Computed values

- TiSnS4 [C2/m]: r2SCAN+D3(BJ) volume 21.3 Å³/atom
- Zr2Pd4ZnAl [P-3m1], In substituting for Pd (next to 4 Pd, 3 Zn and 4 Zr), 1 in 16: DFT-r2SCAN substitution energy 0.96 eV
- Sc4GeO8 [C2/m], (100) surface, 15.1 Å film: HSEsol (remark: doubtful: it includes the strain energy of another functional's geometry) surface energy 1.22 J/m2
- Sc3NiAl5 (10-10) surface [P-62m], 17.3 Å thick film: DFT-PBEsol work function 3.83 eV
- Zr3RhNiAuZn3 [P3], neutral antisite gold on the zinc sublattice, 27 atoms per supercell: HISS density of states within about 0.4 eV of the Fermi level 0.516 states/eV per atom
- Ba4Ta2O9 [P63/m]: DFT-PBEsol calculated widest gap near the Fermi level 4.145 eV, calculated gap between filled and empty levels 4.145 eV
- Ba4SnF10 [I4/m]: DFT-r2SCAN calculated band gap 5.09 eV
- YGaI [P-3m1]: rSCAN density of states within about 0.2 eV of the Fermi level 0.208 states/eV per atom
- In8As3Sb5 [R3m]: DFT-HSE06 calculated gap between filled and empty levels 0.020 eV
- FeCo4Ni8 (100) surface [C2/m], 11.6 Å thick film: DFT-HSE06 (remark: doubtful: the cells may be in different spin or electronic states, so their differences needn't come from the stated change) density of states within about 0.2 eV of the Fermi level 0.233 states/eV per atom, spin polarisation near the Fermi level -19.34 %, largest spin moment on one atom 3.309 μB
- LiZnCdGaSe4 [I-4]: DFT-HSE06 mean electron mass 0.17 m_e
- Pb4Sn4S2Te5Se [P2/m]: vdW-DF3-opt1 energy of formation -0.42 eV/atom
- Bi3SbS3Te3 [Cm], phosphorus on the sulfur site (next to 3 Bi), 1 of 9 replaced: TASK (remark: doubtful: the moment doesn't fit the electron count, so bands are partly filled on this k-mesh) net spin moment of the cell 0.765 μB, largest spin moment on one atom 0.075 μB
- Hg2Zn3Se5 [Imm2]: DFT-PBEsol (remark: doubtful: the gap is so narrow that the bands may be inverted) mean electron mass 0.03 m_e
- Ti2RhC [R-3m], boron on the carbon site, 1 of 7 replaced: DFT-HSE06 substitution energy 1.41 eV
- RuNi2Cu (11-20) surface [P-6m2], 7.7 Å thick film: DFT-HSE06 density of states within about 0.2 eV of the Fermi level 0.575 states/eV per atom
- La2RuN3 [Immm], oxygen on the nitrogen site (next to 2 Ru), 1 of 15 replaced: DFT-r2SCAN density of states within about 0.4 eV of the Fermi level 0.612 states/eV per atom
- AlGaSeSTe [Cc]: HSE12 calculated band gap 3.11 eV
- HfTiCoIn (110) surface [P4mm], 6.3 Å thick film: DFT-PBEsol mean distance to the nearest neighbour 2.603 Å, distance between the film's outermost nuclei 4.491 Å, shortest distance between two atoms 2.388 Å
- MnPdTe4, (010) film, about 8 Å thick ({11-20} on the underlying hexagonal axes): DFT-r2SCAN work function 4.75 eV
- Ti3NbMn4 [Pmmm], cadmium on the manganese site (next to 4 Nb and 4 Ti), Cd doping level: 25%: DFT-r2SCAN (remark: doubtful: the average over energy may be far from the value at the Fermi level itself, and can even change the other way) density of states within about 0.4 eV of the Fermi level 0.761 states/eV per atom
- MgSc5 [P-6m2]: BEEF-vdW density of states within about 0.4 eV of the Fermi level 1.701 states/eV per atom
- Sr2Li2CuAgO4 [C2]: DFT-r2SCAN mean electron mass 1.30 m_e
- rocksaline MgMoN2, iron on the molybdenum site, 1 of 8 replaced: PET-OMat-S (machine-learned potential) substitution energy 3.61 eV
- K3LaBr6 (11-20) surface [R-3], 16.5 Å thick film: rev-vdW-DF2 ionization energy 6.28 eV
- bcc Mo, substitutional titanium, 1 of 32 replaced: DFT-HSE06 (remark: doubtful) substitution energy -0.89 eV
- alpha-RuI3 [R-3]: rVV10 energy of formation -0.46 eV/atom; vs expt.: RuI3 (phase not stated): formation enthalpy = -65.7 kJ/mol (298 K)
- Ba3SnCl2, (010) thin film, about 10 Å thick, orientation given in the ordered crystal's axes, with lead in place of the outermost barium: v2-sregTM calculated band gap 0.00 eV
- Y2ScInN [P4/mmm]: r2SCAN+rVV10 (remark: doubtful: it includes the strain energy of another functional's geometry) energy of mixing from Sc3InN and Y3InN in the Pm-3m structure 21.69 meV/atom
- Y3PdAg2 (11-20) surface [P-3m1], 5.0 Å thick film: DFT-HSE06 calculated band gap 0.00 eV
- CaNb2Ru3 [P4/mmm], Au substituting for Ru (14-fold site), 1 in 12: DFT-HSE06 density of states within about 0.4 eV of the Fermi level 0.337 states/eV per atom
- L12 CoPt3, tantalum on the cobalt site, 1 of 8 replaced: HSEsol (remark: doubtful) net spin moment of the cell 23.32 μB